AlGaV<sub>2</sub>O<sub>8</sub> [Cm, monoclinic] by GGA-PBEsol → static dielectric constant 31.1
LiCaCoH<sub>6</sub> [F-43m, cubic], ε<sub>biax</sub> = -2% in the (110) plane by r²SCAN → static dielectric constant 11.3
K<sub>3</sub>RbSnGeAs<sub>4</sub> [P1, triclinic] by GGA-PBEsol (remark: doubtful) → static dielectric constant 12.8
BaCaBiBr [R-3m, rhombohedral] by r²SCAN → static dielectric constant 10.6
YInV<sub>2</sub>O<sub>8</sub> [I-4, tetragonal] by GGA-PBEsol → static dielectric constant 19.1
RbBrF<sub>2</sub> [R-3m, rhombohedral], ε<sub>biax</sub> = -2.25% in the (0001) plane by PBEsol+D3(BJ) → static dielectric constant 4.8
KAgCaSeS [P-1, triclinic] by r²SCAN → static dielectric constant 8.7
Lu<sub>2</sub>YAlO<sub>6</sub> [R-3, rhombohedral] by GGA-PBEsol → static dielectric constant 15.2
MgHfSiO<sub>5</sub> [Cc, monoclinic] by GGA-PBEsol → static dielectric constant 11.7
K<sub>2</sub>YBiSe<sub>2</sub>S<sub>2</sub> [P2/m, monoclinic] by GGA-PBEsol → static dielectric constant 18.3
NaLiCuPS<sub>4</sub> [I-4, tetragonal], ε<sub>biax</sub> = +1.6% in the (001) plane by GGA-PBEsol → static dielectric constant 9.7
AcSCl [F-43m, cubic] by r2SCAN+D4 → static dielectric constant 11.7
Sr<sub>2</sub>TlInBr<sub>5</sub>Cl [P1, triclinic] by GGA-PBEsol → static dielectric constant 10.4
GaB<sub>4</sub>P<sub>4</sub>Sb [I-4, tetragonal] by GGA-PBEsol → static dielectric constant 11.7
MgV<sub>2</sub>S<sub>6</sub> [C2/m, monoclinic], ε<sub>biax</sub> = +3% in the (001) plane by GGA-PBEsol (remark: doubtful) → static dielectric constant 21.1
ordered AgCl<sub>0.75</sub>Br<sub>0.25</sub> [Pm-3m, cubic] by GGA-PBEsol → static dielectric constant 13.6